Simulation summary

Ag2P2O7 (space group C2/m) by r²SCAN (remark: doubtful: the gap is so narrow that the bands may be crossed or inverted) → theoretical band gap 0.0 eV
trigonal CrTi3C2N2 (space group P3m1), in the CrMo3C2N2 lattice by HISS+SOC → theoretical band gap 0.0 eV
monoclinic LaZnHfAs3 (space group P21/m), ε_[001] = +2.4%, uniaxial by HSE06 → theoretical band gap 0.0 eV
monoclinic CuPtOCl2 (space group C2/c), in the PdPtOCl2 lattice by HSE06 (remark: doubtful: a missing or small moment may come from starting with too little spin, or none) → theoretical band gap 0.0 eV
monoclinic Sn2CdHgTe4 (space group P2/m) by HSE06 → theoretical band gap 0.0 eV
orthorhombic Y3TaO7 (space group Cmcm), -2% biaxial strain parallel to (010) by AK13 → theoretical band gap 3.9 eV
tetragonal AgCuIn2Te4 (space group I-42m) by HSE06 → theoretical band gap 0.7 eV
rhombohedral AuGa4Sb (space group R-3m), in the AuSn4Sb lattice by HSE06 → theoretical band gap 0.0 eV
RbCuF6 (space group R-3), on the lattice of RbAuF6 by HSE06 → theoretical band gap 2.6 eV
AuCl3 (space group P21/c) by evGW@r²SCAN → theoretical band gap 3.9 eV
trigonal SnSiTe3 (space group P-31m), -0.75% biaxial strain parallel to (0001) by HSE06 → theoretical band gap 0.0 eV
tetragonal Na2TlSbO4 (space group I-42m) by HSE06 → theoretical band gap 3.7 eV
tetragonal In4AsPSb2 (space group I-4), strained +1.5% in shear between [001] and [110] by HSE12s → theoretical band gap 0.5 eV
tetragonal Hf2ZrSnO8 (space group I-42m) by HSE06 → theoretical band gap 5.4 eV
NaLiV2Se3S (space group C2/m), +1.5% biaxial strain in the (001) plane by HSE06 → theoretical band gap 0.7 eV
Ti3Mo2 (space group R-3m) by HSE06 → theoretical band gap 0.0 eV